First-principles data

Calculations on Pt₅Cu₄ (I4/mmm) with EAM (force field) yield a Voigt–Reuss–Hill shear modulus of 52.59 GPa, a Young's modulus (Voigt–Reuss–Hill average) of 145.4 GPa, a second-order elastic constant C11 of 299.3 GPa, a second-order elastic constant C12 of 130.5 GPa, a second-order elastic constant C13 of 185.2 GPa and a second-order elastic constant C33 of 256.6 GPa.
Calculations on Mo₄C₂SiGe (P-6m2) with PET-OMat-S (machine-learned potential) yield a Voigt–Reuss–Hill shear modulus of 83.07 GPa, a Young's modulus (Voigt–Reuss–Hill average) of 220.8 GPa, a second-order elastic constant C11 of 289.5 GPa, a second-order elastic constant C12 of 145.1 GPa, a second-order elastic constant C13 of 193.0 GPa and a second-order elastic constant C33 of 310.9 GPa.
Calculations on Sr₄Zn₃HgAs₄ (P1) with DFT (PBEsol) yield a Voigt–Reuss–Hill shear modulus of 23.67 GPa, a Young's modulus (Voigt–Reuss–Hill average) of 61.21 GPa, a ν_VRH of 0.293, a polycrystalline longitudinal sound velocity of 3.758 km/s, a speed of sound (shear waves, polycrystal) of 2.033 km/s and a Θ_D (elastic) of 230.1 K.
Calculations on CsLiPtF6 (P312) with DFT (PBEsol) yield a Voigt–Reuss–Hill shear modulus of 10.19 GPa, a Young's modulus (Voigt–Reuss–Hill average) of 26.87 GPa, a second-order elastic constant C11 of 36.01 GPa, a second-order elastic constant C12 of 16.53 GPa and a second-order elastic constant C13 of 17.90 GPa.
Calculations on LiBrF4 (I-4) with PET-MAD-S 1.6 (machine-learned potential) (remark: doubtful: it relaxed to a cell whose proportions differ from the given one's by over 8%) yield a Voigt–Reuss–Hill shear modulus of 7.67 GPa, a Young's modulus (Voigt–Reuss–Hill average) of 20.33 GPa, a second-order elastic constant C11 of 45.90 GPa, a second-order elastic constant C12 of 3.31 GPa, a second-order elastic constant C13 of 13.21 GPa and a second-order elastic constant C33 of 25.88 GPa.
Calculations on MgHg2Te3 (Imm2) with DFT (PBEsol) yield a Voigt–Reuss–Hill shear modulus of 12.89 GPa, a Young's modulus (Voigt–Reuss–Hill average) of 34.88 GPa, a ν_VRH of 0.353, a polycrystalline longitudinal sound velocity of 2.941 km/s and a speed of sound (shear waves, polycrystal) of 1.402 km/s.
Calculations on InAl₄P₄As (R3m) with GFN1-xTB (tight binding) yield a Voigt–Reuss–Hill shear modulus of 31.24 GPa, a Young's modulus (Voigt–Reuss–Hill average) of 81.33 GPa, a second-order elastic constant C11 of 114.8 GPa, a second-order elastic constant C12 of 48.19 GPa, a second-order elastic constant C13 of 40.51 GPa and a second-order elastic constant C33 of 127.4 GPa.
With DFT (PBEsol), we obtain for GeSiS₄ (I-4) a Voigt–Reuss–Hill shear modulus of 16.44 GPa, a Young's modulus (Voigt–Reuss–Hill average) of 40.09 GPa, a second-order elastic constant C11 of 47.00 GPa, a second-order elastic constant C12 of -2.35 GPa and a second-order elastic constant C13 of 24.15 GPa.
Calculations on In₄Ga₂P₃As₃ (P3m1) with DFT (PBEsol) yield a Voigt–Reuss–Hill shear modulus of 31.95 GPa, a Young's modulus (Voigt–Reuss–Hill average) of 82.12 GPa, a second-order elastic constant C11 of 110.8 GPa, a second-order elastic constant C12 of 42.74 GPa, a second-order elastic constant C13 of 35.47 GPa and a second-order elastic constant C33 of 124.2 GPa.
Calculations on AgHg₂InSeS₃ (Cm) with MACE-MPA-0+D3(BJ) (machine-learned potential) yield a Voigt–Reuss–Hill shear modulus of 10.66 GPa, a Young's modulus (Voigt–Reuss–Hill average) of 29.92 GPa, a highest zone-center phonon frequency of the computed cell of 289.6 cm⁻¹, a ΔE_mix vs. I-42m AgHg₂InS₄ and I-42m AgHg₂InSe₄ of 1.779 meV per atom, a ν_VRH of 0.404 and a polycrystalline longitudinal sound velocity of 3.229 km/s.
With SevenNet-l3i5 (machine-learned potential), we obtain for Ga₂AlPAs₂ (P3m1) a Voigt–Reuss–Hill shear modulus of 33.30 GPa, a Young's modulus (Voigt–Reuss–Hill average) of 85.68 GPa, a second-order elastic constant C11 of 117.8 GPa, a second-order elastic constant C12 of 46.34 GPa, a second-order elastic constant C13 of 36.12 GPa and a second-order elastic constant C33 of 129.2 GPa.
With MACE-MPA-0 (machine-learned potential), we obtain for MnSb2 (I4/mcm) a Voigt–Reuss–Hill shear modulus of 25.89 GPa, a Young's modulus (Voigt–Reuss–Hill average) of 66.23 GPa, a second-order elastic constant C11 of 95.37 GPa, a second-order elastic constant C12 of 29.77 GPa, a second-order elastic constant C13 of 28.06 GPa and a second-order elastic constant C33 of 87.20 GPa.
Calculations on Zn₇S₄Se₃ (R3m) with PET-OMat-S (machine-learned potential) yield a Voigt–Reuss–Hill shear modulus of 30.57 GPa, a Young's modulus (Voigt–Reuss–Hill average) of 78.84 GPa, a second-order elastic constant C11 of 105.6 GPa, a second-order elastic constant C12 of 45.96 GPa, a second-order elastic constant C13 of 33.87 GPa and a second-order elastic constant C33 of 123.8 GPa.
With PET-OMat-S+D3(BJ) (machine-learned potential), we obtain for CsKAgSb (Ama2) a Voigt–Reuss–Hill shear modulus of 8.67 GPa, a Young's modulus (Voigt–Reuss–Hill average) of 22.26 GPa, a highest zone-center phonon frequency of the computed cell of 189.0 cm⁻¹, a ΔE_mix vs. Cmcm K₂AgSb and Cmcm Cs₂AgSb of 21.07 meV per atom, a ν_VRH of 0.283 and a polycrystalline longitudinal sound velocity of 2.538 km/s.
Calculations on Pd3CuZn2 (P4/mmm) with MACE-MPA-0 (machine-learned potential) (remark: doubtful: the cell is unstable against strain in DFT) yield a Voigt–Reuss–Hill shear modulus of 35.34 GPa, a Young's modulus (Voigt–Reuss–Hill average) of 97.65 GPa, a second-order elastic constant C11 of 149.2 GPa, a second-order elastic constant C12 of 130.2 GPa, a second-order elastic constant C13 of 132.4 GPa and a second-order elastic constant C33 of 147.9 GPa.
With PET-OMat-S (machine-learned potential), we obtain for BaTi2P2 (I4/mmm) a Voigt–Reuss–Hill shear modulus of 35.63 GPa, a Young's modulus (Voigt–Reuss–Hill average) of 88.61 GPa, a second-order elastic constant C11 of 104.8 GPa, a second-order elastic constant C12 of 45.81 GPa, a second-order elastic constant C13 of 31.52 GPa and a second-order elastic constant C33 of 93.71 GPa.
Calculations on Nb2TaRh (P4/mmm) with PET-OMat-S (machine-learned potential) yield a Voigt–Reuss–Hill shear modulus of 49.34 GPa, a Young's modulus (Voigt–Reuss–Hill average) of 136.5 GPa, a second-order elastic constant C11 of 242.1 GPa, a second-order elastic constant C12 of 195.4 GPa, a second-order elastic constant C13 of 156.7 GPa and a second-order elastic constant C33 of 255.8 GPa.
Calculations on ZrAl₂Si (I4/mmm) with PET-OMAD-S (machine-learned potential) yield a Voigt–Reuss–Hill shear modulus of 76.26 GPa, a Young's modulus (Voigt–Reuss–Hill average) of 185.1 GPa, a second-order elastic constant C11 of 208.3 GPa, a second-order elastic constant C12 of 111.8 GPa, a second-order elastic constant C13 of 29.71 GPa and a second-order elastic constant C33 of 218.8 GPa.
Calculations on ScNi₄Sb (F-43m) with DFT (PBEsol) yield a Voigt–Reuss–Hill shear modulus of 66.77 GPa, a Young's modulus (Voigt–Reuss–Hill average) of 176.7 GPa, a second-order elastic constant C11 of 236.8 GPa, a second-order elastic constant C12 of 131.8 GPa, a second-order elastic constant C44 of 78.39 GPa and a ν_VRH of 0.323.
Calculations on Pb₃ZnS₄ (P4/mmm) with DFT (PBEsol) yield a Voigt–Reuss–Hill shear modulus of 26.02 GPa, a Young's modulus (Voigt–Reuss–Hill average) of 67.41 GPa, a second-order elastic constant C11 of 95.12 GPa, a second-order elastic constant C12 of 55.87 GPa, a second-order elastic constant C13 of 17.93 GPa and a second-order elastic constant C33 of 121.1 GPa.
Calculations on RuZn₂ (P4/mmm) with HSE06 hybrid DFT yield a Voigt–Reuss–Hill shear modulus of 50.78 GPa, a Young's modulus (Voigt–Reuss–Hill average) of 133.3 GPa, a second-order elastic constant C11 of 226.8 GPa, a second-order elastic constant C12 of 10.72 GPa, a second-order elastic constant C13 of 87.96 GPa and a second-order elastic constant C33 of 273.2 GPa.
Calculations on HfZr₅In₃N₃ (Cm) with PET-OMat-S (machine-learned potential) yield a Voigt–Reuss–Hill shear modulus of 71.14 GPa, a Young's modulus (Voigt–Reuss–Hill average) of 180.1 GPa, a ν_VRH of 0.266, a polycrystalline longitudinal sound velocity of 5.263 km/s, a speed of sound (shear waves, polycrystal) of 2.974 km/s and a Θ_D (elastic) of 378.8 K.
With DFT-LDA, we obtain for InGa₂P₂Sb (Imm2) a Voigt–Reuss–Hill shear modulus of 36.31 GPa, a Young's modulus (Voigt–Reuss–Hill average) of 92.78 GPa, a ν_VRH of 0.278, a Vickers hardness predicted by an empirical model of 5.482 GPa, a polycrystalline longitudinal sound velocity of 4.816 km/s and a speed of sound (shear waves, polycrystal) of 2.671 km/s.
With PET-OMat-S (machine-learned potential), we obtain for Sc3Zn2Ga (P-3m1) a Voigt–Reuss–Hill shear modulus of 40.36 GPa, a Young's modulus (Voigt–Reuss–Hill average) of 102.8 GPa, a second-order elastic constant C11 of 153.2 GPa, a second-order elastic constant C12 of 46.66 GPa, a second-order elastic constant C13 of 28.13 GPa and a second-order elastic constant C33 of 169.6 GPa.
With PET-MAD-S 1.6 (machine-learned potential), we obtain for CsRbLiAlH₆ (P3m1) a Voigt–Reuss–Hill shear modulus of 11.96 GPa, a Young's modulus (Voigt–Reuss–Hill average) of 29.13 GPa, a highest zone-center phonon frequency of the computed cell of 1477 cm⁻¹, a ΔE_mix vs. P-3m1 Rb₂LiAlH₆ and P-3m1 Cs₂LiAlH₆ of 3.966 meV per atom, a ν_VRH of 0.218 and a polycrystalline longitudinal sound velocity of 3.464 km/s.
Calculations on LaHf₂Ga₂ (I4/mmm) with PET-OMat-S (machine-learned potential) yield a Voigt–Reuss–Hill shear modulus of 27.23 GPa, a Young's modulus (Voigt–Reuss–Hill average) of 72.91 GPa, a second-order elastic constant C11 of 95.97 GPa, a second-order elastic constant C12 of 54.68 GPa, a second-order elastic constant C13 of 66.59 GPa and a second-order elastic constant C33 of 123.2 GPa.
Calculations on CsOsF6 (R-3m) with HISS yield a Voigt–Reuss–Hill shear modulus of 5.51 GPa, a Young's modulus (Voigt–Reuss–Hill average) of 14.31 GPa, a second-order elastic constant C11 of 23.47 GPa, a second-order elastic constant C12 of 9.38 GPa, a second-order elastic constant C13 of 5.43 GPa and a second-order elastic constant C33 of 20.16 GPa.
Calculations on AgAsN₂ (I-42d) with HSE06 hybrid DFT yield a Voigt–Reuss–Hill shear modulus of 57.01 GPa, a Young's modulus (Voigt–Reuss–Hill average) of 151.4 GPa, a second-order elastic constant C11 of 217.7 GPa, a second-order elastic constant C12 of 103.2 GPa, a second-order elastic constant C13 of 123.8 GPa and a second-order elastic constant C33 of 183.8 GPa.
Calculations on In5PAs3Sb (Imm2) with DFT (PBEsol) yield a Voigt–Reuss–Hill shear modulus of 25.44 GPa, a Young's modulus (Voigt–Reuss–Hill average) of 66.02 GPa, a ν_VRH of 0.297, a Vickers hardness predicted by an empirical model of 3.842 GPa, a polycrystalline longitudinal sound velocity of 4.012 km/s and a speed of sound (shear waves, polycrystal) of 2.154 km/s.
With PET-MAD-S 1.6 (machine-learned potential), we obtain for Ti₄BN₃ (Pm-3m) a Voigt–Reuss–Hill shear modulus of 175.0 GPa, a Young's modulus (Voigt–Reuss–Hill average) of 426.4 GPa, a second-order elastic constant C11 of 540.8 GPa, a second-order elastic constant C12 of 107.9 GPa, a second-order elastic constant C44 of 151.8 GPa and a ν_VRH of 0.218.
Calculations on V₂Pt₃ (I4/mmm) with MACE-MPA-0 (machine-learned potential) yield a Voigt–Reuss–Hill shear modulus of 88.91 GPa, a Young's modulus (Voigt–Reuss–Hill average) of 236.8 GPa, a second-order elastic constant C11 of 396.6 GPa, a second-order elastic constant C12 of 132.6 GPa, a second-order elastic constant C13 of 168.5 GPa and a second-order elastic constant C33 of 380.1 GPa.
With PET-OMAD-S (machine-learned potential), we obtain for Cd4MgSeTe4 (I-4m2) a Voigt–Reuss–Hill shear modulus of 12.57 GPa, a Young's modulus (Voigt–Reuss–Hill average) of 34.16 GPa, a second-order elastic constant C11 of 61.74 GPa, a second-order elastic constant C12 of 24.28 GPa, a second-order elastic constant C13 of 35.27 GPa and a second-order elastic constant C33 of 49.80 GPa.